Crystal	Space group	System	Theory	Remark	Result
InSb	F-43m, #216	substitutional Ti on the In site at the (111) intrinsic stacking fault, charge state +1	r2SCAN (VASP)	-	net atomic charge of Ti from Bader analysis, site nearest the fault plane 1.3 e; distance from Ti on the site closest to the fault plane to its nearest Sb neighbor 2.713 Å; distance of the Ti atom from its nominal position when occupying the site nearest the fault plane 0.02 Å; Bader charge of Ti far from the fault 1.3 e; minimum Ti–Sb distance far from the fault plane 2.717 Å; off-center displacement of Ti far from the fault 0.02 Å
amorphous InGaZnO_x (In/Ga/Zn molar ratio 10/1/1)	-	O atom (bonded to 4 In at 2.07 to 2.41 Å), quenched, defect-free, sample ID 4	r2SCAN with semicore states	such values missed their lab check; a learned potential made the glass	¹⁷O quadrupolar coupling constant C_Q -1.52 MHz
amorphous InGaZnO_x (In/Ga/Zn molar ratio 1/1/2)	-	In atom (neighbours O at 2.13, 2.17, 2.18, 2.19, 2.25 and 2.26 Å; nearest metal In at 2.99 Å; 2.72 Å from the defect) at interstitial H (charge +1; as a hydroxyl; nearest metals Zn at 2.5 Å, Zn at 2.6 Å, In at 2.7 Å, In at 2.8 Å and Ga at 2.9 Å)	HSE06 on r2SCAN geometries	such values missed their lab check, which had only other elements; a learned potential made the glass; includes a lasting rearrangement of the glass	¹¹⁵In nuclear quadrupole coupling constant (C_Q) 144 MHz; electric-field-gradient (EFG) asymmetry η 0.71
the aqueous cleavage of the Sc-O bond of Sc(OH)2(H2O)-OSc(OH)2(H2O) (a cluster model of Sc2O3) by water	-	3 further explicit waters, in pure water, hydrolysis	ωB97M-V/SMD//B3LYP-D4	this method missed its lab check; includes the metal's uptake of water; the metal may hold too few waters; forms with a further bridge, which can be much lower, were left out	electronic energy change on forming the reactant complex from the isolated reactants -126.4 kJ mol⁻¹; ΔE‡ for Sc–O cleavage relative to separated reactants -79.4 kJ mol⁻¹; electronic energy ΔE of the product complex referenced to the free reactants -104.8 kJ mol⁻¹
elementary step CH3N(CH3)CHO* + * → CH3N(CH3)CO* + H* on Cu(111)	-	-	RPBE//rev-vdW-DF2	the reactant is unbound in this method, so this means little	activation energy (Ea) relative to the adsorbed reactant state 1.25 eV
a 2-atom Rh cluster on bare GaAs(110)	-	lowest form found, including any reaction with the surface	r2SCAN+rVV10	an atom lies within the surface; it reacts with the surface, and a lower structure may well be missing	closest Rh···Rh contact within the cluster 2.75 Å; nearest-neighbor distance to a surface As atom 2.36 Å; net atomic charge summed over the cluster, Bader method -0.71 e; sum of the Hirshfeld spin moments of the cluster atoms 0.0 μB; energy to detach the cluster from the support with its shape held frozen (positive if bound) 7.59 eV
solution-phase equilibrium [Pb(HO2)(H2O)4]⁺ ⇄ [Pb(HO2)(OH)(H2O)2] + H⁺ + H2O (solvent: water)	-	ligand, in any protonation state: peroxide	ωB97M-V/C-PCM//B3LYP-D4 with no outer waters and a literature proton hydration energy	the same calculation in ωB97M-V/SMD missed its lab check	pKa value at 25 °C 5.3
amorphous GeS2 network	-	reaction Ge-S + H2O → Ge-OH + H-S of one molecule with one Ge-S bond, attack at the Ge of one GeS4 unit, 2.22 Å bond taken as typical, leaving S shared by 2 Ge with a bridging angle of 100°	r2SCAN+rVV10	barely checked against measurements; a learned potential made the glass; probably about 0.2 eV too low, to judge by coupled cluster on molecules; a higher saddle may lie on the way	saddle-point energy (isolated molecule + pristine glass taken as zero) 0.71 eV; reaction barrier measured from the molecule's most stable state beside the bond 1.02 eV
amorphous InGaZnO_x (In/Ga/Zn molar ratio 2/1/1)	-	O atom (bonded to 2 In and 2 Zn; 2.71 Å from the defect) at interstitial H (charge -1; as a hydroxyl; nearest metals Zn at 2.5 Å, Ga at 2.8 Å, In at 2.8 Å, In at 3.0 Å and In at 3.0 Å)	LAK on r2SCAN geometries	such values missed their lab check; a learned potential made the glass; it may ionize in a larger cell; metals trap two of the electrons, and in HSE06 such forms are almost never as stable as charge +1	¹⁷O quadrupolar coupling constant C_Q -3.13 MHz
Mg-Ta co-doped wurtzite AlN with 16.7% Mg and 8.33% Ta on the cation sites	-	σ = 0, single SQS configuration, Al36Mg8Ta4N48	DFT (LDA)	-	vL along c at constant D 8.71 km s⁻¹
Si-doped stepped Mo(321) (one dopant atom on the Mo site 2.3 Å below the surface)	-	-	BEEF-vdW on rescaled rev-vdW-DF2 geometries	the same calculation in rev-vdW-DF2 missed its lab check on pure metals	substitution energy of Si for Mo relative to bulk Si and bulk Mo -0.38 eV; segregation energy E_seg with respect to the same type of site at a depth of 4.0 Å (negative if this site is favoured) -0.01 eV
single gas-phase pair of neutral Te and Cs atoms	-	screened-to-unscreened ratio of the internuclear potential, for the lowest state found	scalar-relativistic r2SCAN	not checked against measurements	interatomic screening function at 2.4 Å separation 2.9e-05; interatomic screening function at 2.6 Å separation -6.72e-05; interatomic screening function at 2.8 Å separation -0.000126
a free-standing (110) film of 4 cation layers cut from non-polar orthorhombic (Pbcn) ZrO2	-	indexed on a 5.0 × 5.6 × 5.2 Å cell, with 3 H2O taken up on each face per 39 Å² cell	r2SCAN+rVV10	not checked against measurements; the Pbcn crystal isn't quite a minimum; it may have no barrier to the lower form; some molecules are loosely bound and turn easily; sensitive to the arrangement of H; only metastable; the k-mesh can miss a band edge	bulk-referenced electron affinity (average of the two surfaces) 2.25 eV
wurtzite GaN	P63mc	Ga on N's site, charge +3, spin 1/2, about Cs symmetry, nucleus: Ga with 3 N at 1.88 to 1.93 Å and 1 Ga at 2.38 Å, 2.38 Å from the atom with the most spin	r2SCAN on HSE06 geometries	this charge is never the stable one; the isotropic part lacks core polarization; in a test radical the isotropic part was over 25% off the all-electron value	isotropic hyperfine parameter a(⁶⁹Ga) 96.4 MHz; axial hyperfine coupling constant b of ⁶⁹Ga (with A∥ = a + 2b) 45.0 MHz
freestanding anatase (I41/amd) TiO2 (001) slab with 8 cation layers	-	no adsorbates	r2SCAN+rVV10	this method missed its lab check	cation interlayer relaxation Δd_1,2 vs. bulk (counted from the surface inward, top and bottom averaged) -2.7 %; cation interlayer relaxation Δd_2,3 vs. bulk (counted from the surface inward, top and bottom averaged) 0.4 %; cation interlayer relaxation Δd_3,4 vs. bulk (counted from the surface inward, top and bottom averaged) -0.2 %; cation interlayer relaxation Δd_4,5 vs. bulk (counted from the surface inward, top and bottom averaged) -0.4 %
the gas-phase dissociative ionization e⁻ + InMeI2 → InMeI⁺ + I + 2 e⁻	-	-	CCSD(T)//ωB97X-D3(BJ)	not checked against measurements	thermodynamic threshold (T = 0 K) 9.47 eV
aqueous conversion of [In(C2H5O7P2)(OH)(H2O)3]⁻ (octahedral, singlet, ligand bound by 2 phosphoryl O, protonated at alcohol O and phosphoryl O) to [In(C2H6O7P2)(OH)2(H2O)3]⁻ (pentagonal bipyramidal, singlet, ligand bound by 2 phosphoryl O, protonated at alcohol O and phosphoryl O ×2)	-	balanced by liquid water; ligand, in any protonation state: 1-hydroxyethane-1,1-diphosphonate	r2SCAN-D4/SMD//B3LYP-D4 with no outer waters	not checked against measurements	standard Gibbs free energy change at 25 °C 30.0 kJ mol⁻¹
simulation model 2 of a non-crystalline SiO2 layer over non-crystalline InGaZnO4	-	O atom (bonded to 2 Si at 1.54 to 1.66 Å with an angle of 160°; 2.4 Å from the defect's centre; 2.8 Å into the amorphous SiO2 from the interface) at an O vacancy (charge +2; 0.4 Å into the amorphous SiO2 from the interface) in a stack	r2SCAN ΔSCF on HSE06 geometries	atoms' shifts narrowly missed their lab check; one small model of the interface; includes a wider rearrangement of the stack; a final state kept from drawing electrons into an empty level; includes this model's interface dipole	O 1s binding energy shift relative to the average inside the defect-free amorphous InGaZnO4 4.28 eV
amorphous InGaZnO_x (In/Ga/Zn molar ratio 1/2/1)	-	O atom (neighbours Ga at 1.84 Å (which has 4 O), Ga at 1.89 Å (4 O), In at 2.17 Å (5 O); 2.66 Å from the defect) at an O vacancy (charge 0; the missing O was bonded to 3 Ga; nearest metals Ga at 1.6 Å, Ga at 1.6 Å, Ga at 2.4 Å, Ga at 3.2 Å and Zn at 3.4 Å), broadening = 1 eV, energy calibrated to expt. ZnO peak	LAK with a full core hole on r2SCAN geometries	such values missed their lab check; a learned potential made the glass	leading-edge position of the O K-edge XAS at σ_abs = 0.25 Mb 532.12 eV; center of gravity of the O K-edge absorption from 528 to 548 eV 538.55 eV; O K-edge XAS peak position (1st of 5 peaks) 533.3 eV; photon energy of O K-edge absorption peak 2 of 5 535.7 eV; energy of the 3rd of 5 peaks in the O K-edge XAS spectrum 537.2 eV; O K-edge XAS peak position (4th of 5 peaks) 540.4 eV
the gas-phase dissociative electron attachment e⁻ + GeH3(NHtBu) → GeH3 + NHtBu⁻	-	-	ωB97M-V//ωB97X-D3(BJ)	not checked against measurements	thermodynamic threshold (T = 0 K) 2.55 eV
AlN(0001) with 75% F coverage relative to the top-layer Al sites	-	surface Al atom (bonded to 3 N, and to C of the adsorbate; 1.7 Å below the adsorbate-free surface's top heavy atom) beside reacted AlMe2Cl (split into C2H6Al (on Al and F) and Cl (on Al)), adsorption density 1.00 nm⁻²	r2SCAN ΔSCF on r2SCAN+rVV10 geometries	its lab check passed, but had no case like this; the slab has an unscreened polarization field; the slab's own field lowers the top's lines by roughly 0.55 eV against the substrate's; its calibration, in a metal, may not carry over; other products may be lower	EB(Al 2p3/2) (adsorbate-free surface E_vac = 0, calibrated to one experimental line) 80.08 eV
MeOH adsorbed on Si(100)-(2×1), with one OH and one H on each dimer, and every OH on the same side of the row	-	0.85 intact molecules per nm²	RPA@PBEsol//r2SCAN+rVV10	not checked against measurements	electronic adsorption energy ΔE_ads, exothermic negative -0.61 eV
Pd on Nb(110) in pseudomorphic registry	-	-	r2SCAN+rVV10	-	lower principal misfit strain (positive if stretched) (against its own fcc (111)) -2.2 %; higher principal misfit strain (positive if stretched) (against its own fcc (111)) 19.7 %; biaxial misfit strain relative to bcc (110) at equal atomic volume (tensile positive) 6.7 %
amorphous InGaZnO_x (In/Ga/Zn molar ratio 4/2/3)	-	O atom (bonded to 2 In and 1 Ga; 3.45 Å from the defect) at interstitial H (charge -1; as a hydroxyl; nearest metals Zn at 2.5 Å, In at 2.7 Å, In at 2.7 Å, In at 2.9 Å and Ga at 3.1 Å)	HSE06 on r2SCAN geometries	such values missed their lab check; a learned potential made the glass; it may ionize in a larger cell; metals trap two of the electrons, and in HSE06 such forms are almost never as stable as charge +1	¹⁷O quadrupolar coupling constant C_Q 5.18 MHz
α-Al2O3	R-3c	Cu on Al's site, charge -1, spin 1/2, about C1 symmetry, nucleus: O with 3 Al at 1.80 to 1.92 Å and 1 Cu at 2.16 Å, 2.16 Å from the atom with the most spin	DD-PBE0 on HSE06 geometries	-	isotropic hyperfine interaction with the oxygen-17 nucleus -7.05 MHz; ¹⁷O anisotropic HFCC A_aniso (A∥ = A_iso + 2A_aniso) -3.34 MHz; nuclear quadrupole coupling constant of ¹⁷O 2.62 MHz; Voronoi atomic spin population ρ 0.012 electrons
D011 Al3Ni	-	J ⟂ [100] within the (011) surface plane, single crystal, Fuchs-Sondheimer-type diffuse surfaces with p = 0	r2SCAN + a Boltzmann size-effect model	not checked against measurements; its bulk resistivity comes from a calculation that missed its lab check	295 K resistivity of a 5 nm-thick film 24.3 micro-ohm cm; 295 K resistivity of a 10 nm-thick film 19.0 micro-ohm cm; 295 K resistivity of a 20 nm-thick film 16.0 micro-ohm cm
Co on Te's site in free-standing monolayer 2H-MoTe2	-	-	rev-vdW-DF2	not checked against measurements	formation energy when neutral (from hcp Co and solid Te) 3.07 eV
zinc-blende InP	F-43m	Mg on In's site, charge -1, no free-carrier scattering	PBEsol (partly with r2SCAN force constants) + T-matrix and Boltzmann transport	the same calculation in r2SCAN missed its lab check on dopants that give free carriers; the defect's scattering is probably a little low; the change in the bonds probably reaches beyond the atoms calculated	threshold defect concentration (10% decrease in lattice thermal conductivity κ_lat, 300 K) 7.5e+18 cm⁻³; threshold defect concentration (50% decrease in lattice thermal conductivity κ_lat, 300 K) 1.1e+20 cm⁻³
HCOOH adsorbed on amorphous InGaZnO4 with 6.9 OH per nm²	-	coverage 0.86 per nm², intact	ωB97M-V//r2SCAN+rVV10	not checked against measurements; one small patch, and a learned potential made the glass; the surface is metastable, as it has a lower form	electronic adsorption energy ΔE_ads, exothermic negative -1.12 eV
CuAl	C2/m, #12	(110) face, outer planes as cut: Al/Al/Al/Cu at depths of 0.0/0.5/0.9/1.4 Å, axes: 12.1 × 4.1 × 6.9 Å	r2SCAN+rVV10//rev-vdW-DF2	not checked against measurements; the surface reconstructs far from this termination	work function 4.34 eV
[Ti(H2O)6]³⁺(aq) ⇌ [Ti(OH)(H2O)5]²⁺(aq) + H⁺(aq)	-	-	ωB97M-V/SMD//B3LYP-D4 with 12 explicit outer waters	this method missed its lab check; the method's mean absolute error on like measurements is 1.6 log units	pKa value at 25 °C 0.8; standard reaction free energy ΔG° at 25 °C 4.5 kJ mol⁻¹
atomic I adsorbed on Si-terminated C54-TiSi2(111)	-	-	detailed balance with unit sticking on RPBE//rev-vdW-DF2	the same calculation in rev-vdW-DF2 missed its lab check on binding energies	log10 k_des (s⁻¹) at 200 °C -6.7; log10 k_des (s⁻¹) at 300 °C -3.1; log10 k_des (s⁻¹) at 400 °C -0.6